DFT results

Within r²SCAN + SOC, CoPS [Pbca] (remark: The undoped crystal's own electrons and holes change the coefficient by 10 μV/K or more up to 10¹⁸ per cm³ at 900 K, and the second set's often at heavier doping and lower temperature too. Those values hang on the gap, and on giving electrons and holes the same relaxation time. r2SCAN usually makes a gap too narrow. HSE06 gives these bands a gap of 1.88 eV) is found to have an equilibrium electron-hole pair density of the undoped crystal at 600 K of 1.8e+15 cm^-3 and an equilibrium electron-hole pair density of the undoped crystal at 900 K of 2.3e+17 cm^-3.

Within r2SCAN meta-GGA, Pb2Sb2O7 [Ima2] (at 600 K) is found to have a frequency ω at which the normalized cumulative κ_L reaches 50% of 90 1/cm and a frequency ω at which the normalized cumulative κ_L reaches 90% of 547 1/cm.

Within r2SCAN meta-GGA, BaGd₂ZnO₅ [Pnma] (evaluated at temperature T = 600 K) is found to have a cubic-to-harmonic force ratio in percent at classical thermal displacements of 21, a percentage contribution of four-phonon processes to the scattering of heat-carrying phonons of 19 and a percentage of lattice thermal conductivity from wave-like tunnelling of 40.

Within r²SCAN+U and HSE06, Na3Co(CO3)(PO4) [P21] is found to have a highest electromechanical coupling k² in the thickness-shear mode of 0.1 %, a maximum effective transverse piezoelectric coefficient e_31,f of 0.08 C/m2 and a maximum energy harvesting figure of merit of 0.12 GPa.